Calculations on cubic Ta$_{4}$Ru$_{2}$N [Fd-3m, No. 227] with DFT (r2SCAN) yield a colour parameter L* of 78, an a* (CIELAB colour) of 2, a b* coordinate in CIELAB colour space of 5 and a CIELAB chroma C* of 5.

With DFT (r2SCAN), we obtain for rhombohedral Sc$_{3}$HfCu$_{4}$ [R-3m, No. 166] a colour parameter L* of 69, an a* (CIELAB colour) of 2, a b* coordinate in CIELAB colour space of 10 and a CIELAB chroma C* of 10.

With DFT (r2SCAN), we obtain for rhombohedral BaMgZnGa [R3m, No. 160] a colour parameter L* of 77, an a* (CIELAB colour) of 5, a b* coordinate in CIELAB colour space of -2 and a CIELAB chroma C* of 5.

Calculations on rhombohedral AuZn$_{2}$Sn$_{4}$ [R-3m, No. 166] with DFT (r2SCAN) yield a colour parameter L* of 90, an a* (CIELAB colour) of 1, a b* coordinate in CIELAB colour space of 3 and a CIELAB chroma C* of 3.

With DFT (r2SCAN), we obtain for B1 dysprosium arsenide a colour parameter L* of 66, an a* (CIELAB colour) of 2, a b* coordinate in CIELAB colour space of 1 and a CIELAB chroma C* of 2.

Calculations on orthorhombic Mg$_{3}$RhAu [Cmcm, No. 63] with DFT (r2SCAN) yield a colour parameter L* of 78, an a* (CIELAB colour) of 3, a b* coordinate in CIELAB colour space of -2 and a CIELAB chroma C* of 3.

With DFT (r2SCAN), we obtain for tetragonal Pd$_{7}$CuP$_{2}$ [I4/mmm, No. 139] a colour parameter L* of 76, an a* (CIELAB colour) of 4, a b* coordinate in CIELAB colour space of 0.00 and a CIELAB chroma C* of 4.

Calculations on cubic HfCu$_{2}$Ag [Fm-3m, No. 225] with DFT (r2SCAN) yield a colour parameter L* of 72, an a* (CIELAB colour) of 19, a b* coordinate in CIELAB colour space of 10 and a CIELAB chroma C* of 21.

With DFT (r2SCAN), we obtain for orthorhombic Sr$_{5}$YZn$_{6}$ [Cmmm, No. 65] a colour parameter L* of 79, an a* (CIELAB colour) of -2, a b* coordinate in CIELAB colour space of -4 and a CIELAB chroma C* of 4.

With DFT (r2SCAN), we obtain for tetragonal Mg$_{2}$In$_{8}$Ga [P4/mmm, No. 123] a colour parameter L* of 95, an a* (CIELAB colour) of -1, a b* coordinate in CIELAB colour space of 0.00 and a CIELAB chroma C* of 1.

Calculations on orthorhombic LaBi$_{2}$ [Cmmm, No. 65] with r²SCAN+rVV10 yield a colour parameter L* of 80, an a* (CIELAB colour) of -1, a b* coordinate in CIELAB colour space of 0.00 and a CIELAB chroma C* of 1.

Calculations on tetragonal Pt$_{15}$CuZn$_{4}$ [P4/mmm, No. 123] with DFT (r2SCAN) yield a colour parameter L* of 85, an a* (CIELAB colour) of -1, a b* coordinate in CIELAB colour space of 4 and a CIELAB chroma C* of 4.

With DFT (r2SCAN), we obtain for Ca3Ag3Ga8 [Immm] a colour parameter L* of 82, an a* (CIELAB colour) of 0.00, a b* coordinate in CIELAB colour space of 0.00 and a CIELAB chroma C* of 1.

With DFT (r2SCAN), we obtain for trigonal Fe$_{2}$Co [P-3m1, No. 164] a colour parameter L* of 79, an a* (CIELAB colour) of 0.00, a b* coordinate in CIELAB colour space of 2 and a CIELAB chroma C* of 2.

Calculations on tetragonal MoCrSi$_{4}$ [P4/mmm, No. 123] with DFT (r2SCAN) yield a colour parameter L* of 74, an a* (CIELAB colour) of -1, a b* coordinate in CIELAB colour space of -3 and a CIELAB chroma C* of 3.

Calculations on monoclinic La$_{2}$RuGe [P2$_{1}$/m, No. 11] with DFT (r2SCAN) yield a colour parameter L* of 77, an a* (CIELAB colour) of 1, a b* coordinate in CIELAB colour space of 0.00 and a CIELAB chroma C* of 1.